Simulation summary

Within the study of adsorption in the RPA (on RPBE's orbitals and structures), a (011)-oriented surface of monoclinic Ga2GeNi3Si3 (Cm, #8) is found to have an energy of H on one atom less that at its best other site, in the RPA of 0.00 eV.
Within the study of adsorption in the RPA (on RPBE's orbitals and structures), a (001)-oriented surface of tetragonal Mg2Ni2Zn (I4/mmm, #139) (sites: 2) is found to have an energy of H on one atom less that at its best other site, in the RPA of -0.24 eV and an energy of CO on one atom less that at its best other site, in the RPA of 0.24 eV.
Within the study of adsorption in the RPA (on RPBE's orbitals and structures), a (001)-oriented surface of orthorhombic Al2PdRu (Pmma, #51) (sites: 2) is found to have an energy of H on one atom less that at its best other site, in the RPA of 0.28 eV and an energy of CO on one atom less that at its best other site, in the RPA of -0.28 eV.
A (110)-oriented surface of cubic AuLi2Pd (Fm-3m, #225) (sites: 2) was studied in the study of adsorption in the RPA (on RPBE's orbitals and structures), where its energy of H on one atom less that at its best other site, in the RPA equals -0.08 eV.
The (111) surface of NiGaSi (F-43m) (sites: 2) was studied in the study of adsorption in the RPA (on RPBE's orbitals and structures), where its energy of H on one atom less that at its best other site, in the RPA equals -0.29 eV.
Within the study of adsorption in the RPA (on RPBE's orbitals and structures), a (001)-oriented surface of tetragonal Ag2NiY2 (I4/mmm, #139) (sites: 2) is found to have an energy of H on one atom less that at its best other site, in the RPA of 0.35 eV.
The (110) surface of Mg3Pd4Sb (Im-3m) (sites: 2) was studied in the study of adsorption in the RPA (on RPBE's orbitals and structures), where its energy of H on one atom less that at its best other site, in the RPA equals -0.01 eV and its energy of CO on one atom less that at its best other site, in the RPA equals -0.26 eV.
Within the study of adsorption in the RPA (on RPBE's orbitals and structures), the (010) surface of Mg4HfPd4Al (Cmmm) (sites: 2) is found to have an energy of H on one atom less that at its best other site, in the RPA of 0.22 eV.
Within the study of adsorption in the RPA (on RPBE's orbitals and structures), a (0001)-oriented surface of trigonal GaGeNi3Si4 (P3m1, #156) (sites: 2) is found to have an energy of H on one atom less that at its best other site, in the RPA of -0.09 eV and an energy of CO on one atom less that at its best other site, in the RPA of -0.13 eV.
A (110)-oriented surface of cubic PdSc (Pm-3m, #221) (sites: 2) was studied in the study of adsorption in the RPA (on RPBE's orbitals and structures), where its energy of H on one atom less that at its best other site, in the RPA equals 0.70 eV and its energy of CO on one atom less that at its best other site, in the RPA equals 0.43 eV.
The (10-10) surface of PtGa (P63/mmc) (sites: 2) was studied in the study of adsorption in the RPA (on RPBE's orbitals and structures), where its energy of H on one atom less that at its best other site, in the RPA equals 0.51 eV and its energy of CO on one atom less that at its best other site, in the RPA equals 0.02 eV.
Within the study of adsorption in the RPA (on RPBE's orbitals and structures), a (001)-oriented surface of monoclinic PdPtRu2 (P2/m, #10) (sites: 2) is found to have an energy of H on one atom less that at its best other site, in the RPA of 0.14 eV and an energy of CO on one atom less that at its best other site, in the RPA of -0.14 eV.
Within the study of adsorption in the RPA (on RPBE's orbitals and structures), a (112)-oriented surface of tetragonal CaPd2Si2 (I4/mmm, #139) (sites: 2) is found to have an energy of H on one atom less that at its best other site, in the RPA of -0.41 eV and an energy of CO on one atom less that at its best other site, in the RPA of -0.05 eV.
Within the study of adsorption in the RPA (on RPBE's orbitals and structures), a (001)-oriented surface of tetragonal Li2Pd2Zn (I4/mmm, #139) (sites: 2) is found to have an energy of H on one atom less that at its best other site, in the RPA of -0.36 eV and an energy of CO on one atom less that at its best other site, in the RPA of 0.08 eV.